Computed values

Calculations on trigonal LiYCu$_2$As$_2$ (space group P-3m1, trigonal) with DFT-r2SCAN yield an ε″ (interband, 3 eV) of 14 and an ε″ (interband, 5 eV) of 9.7.
Calculations on Sc4GeC2S (space group P-6m2) with DFT-r2SCAN yield an ε″ (interband, 0.5 eV) of 0.00, an ε″ (interband, 0.75 eV) of 0.03, an ε″ (interband, 1 eV) of 1.1, an ε″ (interband, 1.25 eV) of 8.7, an ε″ (interband, 1.5 eV) of 16 and an ε″ (interband, 2 eV) of 14.
Calculations on Zr3Rh4 (space group R-3) with DFT-r2SCAN yield an ε″ (interband, 0.5 eV) of 71, an ε″ (interband, 0.75 eV) of 51, an ε″ (interband, 1 eV) of 38, an ε″ (interband, 1.25 eV) of 33, an ε″ (interband, 1.5 eV) of 31 and an ε″ (interband, 2 eV) of 22.
With DFT-r2SCAN, we obtain for cubic Ba$_3$Ag$_4$Al$_4$ (space group I-43m, cubic) an ε″ (interband, 3 eV) of 10 and an ε″ (interband, 5 eV) of 3.3.
Calculations on Nb3Ru3Ge2Si (space group P31m) with DFT-r2SCAN yield an ε″ (interband, 0.5 eV) of 71, an ε″ (interband, 0.75 eV) of 50, an ε″ (interband, 1 eV) of 35, an ε″ (interband, 1.25 eV) of 31, an ε″ (interband, 1.5 eV) of 27 and an ε″ (interband, 2 eV) of 30.
Calculations on tetragonal Sr$_2$PtCu$_3$Sb$_4$ (space group P-4m2, tetragonal) with DFT-r2SCAN yield an ε″ (interband, 3 eV) of 11 and an ε″ (interband, 5 eV) of 7.7.
With DFT-r2SCAN, we obtain for SrMg9Ag2 (space group I41/amd) an ε″ (interband, 0.5 eV) of 109, an ε″ (interband, 0.75 eV) of 72, an ε″ (interband, 1 eV) of 54, an ε″ (interband, 1.25 eV) of 38, an ε″ (interband, 1.5 eV) of 27 and an ε″ (interband, 2 eV) of 14.
Calculations on tetragonal Ba$_2$Au$_4$ZnIn$_3$ (space group P-4m2, tetragonal) with DFT-r2SCAN yield an ε″ (interband, 0.5 eV) of 50, an ε″ (interband, 0.75 eV) of 33, an ε″ (interband, 1 eV) of 34, an ε″ (interband, 1.25 eV) of 27, an ε″ (interband, 1.5 eV) of 29 and an ε″ (interband, 2 eV) of 17.